Computed values

Compound & Space group & Case & Method & Result \\
\hline
zirconium tin selenide ZrSnSe₄ & - & atomically thin sheet, isotropic in-plane strain of -1% & r2SCAN+rVV10 & work function φ 6.1 eV \\
rubidium chromium sulfide RbCr₅S₈ & C2/m & +1.5% equibiaxial strain in (001), other strain components zero & AM05 & maximum spin magnetic moment on a single atom 3.097 μ_B \\
Pr2Zr2O5S2 & I4/mmm & at 2.5 GPa & PBEsol & a-axis lattice constant 3.936 angstrom; unit cell dimension c 23.73 angstrom; density 5.497 g/cm³; ⟨d_NN⟩ 2.254 angstrom; shortest S nearest-neighbour distance 2.845 angstrom; maximum first-shell S–neighbour separation r_max 3.460 angstrom \\
CrCoNi6 & I4/mmm & - & PET-OMat-S (machine-learned potential) & volume 11 A^3/atom \\